First-principles data

[r2SCAN+rVV10] adsorbate-free Ag(111), gain peak (mostly the symmetric C-H stretch of CH3 bonded to N) in the infrared difference spectrum (after less before, reacting groups only, field normal to the surface, 20 cm-1 line width) of the step SiMe3(NMe2) → SiMe3* + NMe2*, 1.2 nm² surface cell (remark: such values missed their lab check in r2SCAN+rVV10; the product may have lower forms): harmonic wavenumber = 2903 cm-1
[HISS] cubic diamond (carbon), beryllium–vacancy pair (V_C–Be_C), spin-polarized, total moment 2 μB at charge state -2 and 1 μB at charge state -3 (remark: an unsure charge correction): mass-weighted displacement ΔQ between the charge states (-2/-3) = 0.64 amu^½ Å, largest displacement of an atom between the charge states (-2/-3) = 0.17 Å
[r2SCAN with half a core hole] amorphous indium zinc oxide with an atomic In:Zn ratio of 1:5, O atom (of a hydroxyl; neighbours Zn at 1.93 Å (which has 4 O), Zn at 1.97 Å (4 O); H at 0.982 Å; 0.98 Å from the defect) at interstitial H (charge +1; as a hydroxyl; nearest metals Zn at 2.4 Å, Zn at 2.6 Å, Zn at 2.6 Å, Zn at 2.8 Å and Zn at 2.9 Å), smeared by 1 eV, energy axis anchored to the peak position measured for ZnO (remark: such values missed their lab check; a learned potential made the glass; includes a lasting rearrangement of the glass): onset of the O K-edge absorption (where the cross-section reaches 0.25 Mb) = 533.65 eV, centroid of the O K-edge absorption (over 528 to 548 eV) = 540.04 eV, peak energy of the O K-edge absorption (1st of 2 peaks) = 537.6 eV, peak energy of the O K-edge absorption (2nd of 2 peaks) = 541.1 eV
[HSE06] corundum (aluminum oxide), aluminum-site nickel (Ni_Al), charge 0, spin 1/2, about C1 symmetry, nucleus: O with 1 Ni at 1.87 Å and 3 Al at 1.87 to 2.00 Å, 1.87 Å from the atom with the most spin: net p spin on the atom (in its PAW sphere) = -0.035 electrons
[ωB97M-V/SMD//B3LYP-D4] acid-promoted Si-O bond cleavage of Si(C6H5)(OH)2-OSiH3 by H3O⁺ in aqueous solution, a cluster model for low-k dielectrics and silane monolayers, plus 3 explicit H2O, etchant conc. 1 M, proceeding associatively (remark: this method missed its lab check; probably too high, as the hydronium must stay beside the bond): Gibbs energy barrier at 25 °C (largest rise from the reactants or any minimum reached first) = 79.7 kJ/mol, log10 of the Eyring rate per bond in s⁻¹ (25 °C, 1 mol/L of etchant) = -1.2, log10 of the second-order Eyring rate constant per bond in L mol⁻¹ s⁻¹ (25 °C, dilute limit) = -1.2
[DD-PBE0 on HSE06 geometries] C-type yttria, complex formed by yttrium-site zirconium and yttrium-site zirconium (Zr_Y–Zr_Y), charge -1, spin 1/2, on the Y site with 6 O at a mean 2.28 Å and the Y site with 6 O at a mean 2.28 Å, about C1 symmetry, nucleus: O with 1 Zr at 2.17 Å and 3 Y at 2.26 to 2.31 Å, 2.17 Å from the atom with the most spin: isotropic ¹⁷O hyperfine coupling a = -6.76 MHz, axial ¹⁷O hyperfine coupling b (A∥ = a + 2b) = -3.65 MHz, quadrupole coupling eQVzz/h of ¹⁷O = -1.06 MHz, net spin on the atom (in its Voronoi cell) = 0.057 electrons
[HSE06] an O vacancy near the interface of amorphous Al2O3 on β-Ga2O3(-201), 3.7 Å into the amorphous Al2O3 from interface 1, at a site bonded to 3 Al (remark: one site in one model; one charge is only metastable; a lower structure may be missing; this method missed its lab check): transition level above valence band of β-Ga2O3 (+2/+1) = 4.33 eV, transition level below conduction band of β-Ga2O3 (+2/+1) = -0.13 eV, transition level above valence band of amorphous Al2O3 (+2/+1) = 3.65 eV, transition level below conduction band of amorphous Al2O3 (+2/+1) = 1.79 eV, transition level above valence band of β-Ga2O3 (+2/0) = 4.21 eV, transition level below conduction band of β-Ga2O3 (+2/0) = -0.01 eV
[r2SCAN-D4//ωB97X-D3(BJ)] gas-phase ion-pair formation e⁻ + P(iPr)3 → P(iPr)2⁻ + iPr⁺ + e⁻ (remark: not checked against measurements): thermochemical threshold energy at 0 K = 9.01 eV
[r2SCAN+rVV10 on rescaled rev-vdW-DF2 geometries] atomic P on the Mo(111) surface, 1.9 P atoms/nm², most stable site (remark: the same calculation in rev-vdW-DF2 missed its lab check on pure metals): adsorption energy (P taken from gaseous PH3 minus 3/2 H2, negative if exothermic) = -2.72 eV
[PBE0-D3(BJ)/SMD//B3LYP-D4 with no outer waters] aqueous conversion of [La(SO4)(H2O)8]⁺ (capped square antiprismatic, singlet, ligand bound by 1 sulfuryl O) to [La(SO4)(H2O)7]⁺ (square antiprismatic, singlet, ligand bound by 1 sulfuryl O), balanced by liquid water; ligand, in any protonation state: sulfate (remark: not checked against measurements): standard Gibbs energy change at 25 °C = -9.1 kJ/mol
[optB86b-vdW on r2SCAN geometries] hexagonal tantalum nitride (TaN) in P-62m, #189, tungsten diffusing by the vacancy mechanism, substitutional on the Ta site, paired with V_Ta (remark: not checked against measurements; may not be converged with the cell's size): solute-vacancy binding energy (positive if they attract) = 0.41 eV
[rev-vdW-DF2] β-Si3N4(0001) surface terminated with 6.0 NH2 and 6.0 NH per nm², band of the Ru-C stretch of CH bonded to two C and Ru (mixed with the skeletal bend at CH bonded to two C and Ru; one mode per cell) at the reacting site after the step Ru(chd)(CO)3 → Ru(chd)(CO)2* + CO (chd = 1,3-cyclohexadiene), 1.5 nm² surface cell (remark: not checked against measurements; the product may have lower forms): infrared intensity (per cell, field normal to the surface) = 0.2 km/mol
[rev-vdW-DF2//r2SCAN+rVV10] Ti(OiPr)4 adsorbed on Ge(100)-(2×1), with one OH and one H on each dimer, and every OH on the same side of the row, coverage 0.39 per nm², intact (remark: not checked against measurements; at best metastable, as a reacted form is lower in r2SCAN+rVV10): adsorption energy (negative if bound) = -0.98 eV
[RPBE//rev-vdW-DF2] C2H4* + O* -> CH2CH* + OH* on Ir (100): activation barrier from the separately adsorbed reactants = 1.07 eV
[r2SCAN+rVV10] SiMe4 adsorbed on aminated monoclinic HfO2(001), with 3.8 bridging NH2 and 3.8 bridging OH per nm², coverage 0.95 per nm², intact (remark: the surface is metastable, as it has a lower form): deformation energy of the surface = 0.01 eV, deformation energy of the adsorbate = 0.02 eV, interaction energy of the deformed adsorbate and surface = -0.53 eV, nonlocal dispersion term of the adsorption energy = -0.35 eV
[r2SCAN on r2SCAN+rVV10 geometries] non-crystalline GeSe2, one CO2 molecule, at the bottleneck in one periodic cell, closest contact 2.83 Å between O of the gas and Se of the glass, opening centred 2.42 Å from the nearest atom of the undisturbed structure (remark: not checked against measurements; a learned potential made the glass): barrier to permeation (highest point of the easiest path through the glass, relative to the free gas) = 1.07 eV, barrier to diffusion (highest point of the easiest path through the glass, relative to the lowest site) = 1.04 eV